Computed values

Task: estimate the hybrid DFT (HSE06) result for La<sub>6</sub>AgGa (C2/m, no. 12).
Answer: average DOS within approximately ±0.4 eV of the Fermi level 1.051 states/eV per atom

Q: What does r2SCAN+SOC give for As substituting for Al in Co<sub>2</sub>AlSi<sub>2</sub> (P-3m1, no. 164) (substituted fraction x = 1/6)?
A: The substitution energy is 1.5 eV.

Q: What does r2SCAN+rVV10 give for Hf substituting for Al in CsCl-type cobalt aluminide (12.5% Hf substitution)?
A: The average DOS within approximately ±0.4 eV of the Fermi level is 0.378 states/eV per atom, the DOS spin polarization near E<sub>F</sub> is 52.43 % and the highest spin magnetic moment among all atomic sites is 0.364 μB.

Q: What does DFT (r2SCAN) give for a neutral S vacancy defect (next to 1 Mo and 2 W) in WMo<sub>3</sub>S<sub>2</sub>Se<sub>6</sub> (Pm, no. 6) (24-atom supercell, elemental reference states) (remark: doubtful: it includes the strain energy of another functional's geometry)?
A: The formation enthalpy is 3.6 eV.

Q: What does DFT-PBEsol give for Na<sub>4</sub>UO<sub>5</sub> (I4/m, no. 87)?
A: The lattice parameter a is 7.553 Å and the unit-cell parameter c is 4.600 Å.
Experiment gives Na4UO5 (I4/m) a = 7.557, c = 4.641 Å.

Task: estimate the MS1 result for Sr<sub>3</sub>Ga<sub>2</sub>O<sub>6</sub>(1 0 1) surface (I4/mmm, no. 139) (film thickness 7.6 Å).
Answer: conduction band minimum below the vacuum level 3.0 eV

Task: estimate the DFT-PBEsol result for In2GaAl2B3P8 (P222).
Answer: orientationally averaged effective hole mass (harmonic average) 0.255 m₀ and enthalpy of mixing ΔH<sub>mix</sub> from the P222 end members Ga<sub>3</sub>Al<sub>2</sub>B<sub>3</sub>P<sub>8</sub> and In<sub>3</sub>Al<sub>2</sub>B<sub>3</sub>P<sub>8</sub> 10.51 meV atom⁻¹

Q: What does DFT-PBEsol give for Cd substituting for Ti in C15 TiCo<sub>2</sub> (substituted fraction x = 1/8)?
A: The average DOS within approximately ±0.4 eV of the Fermi level is 1.398 states/eV per atom.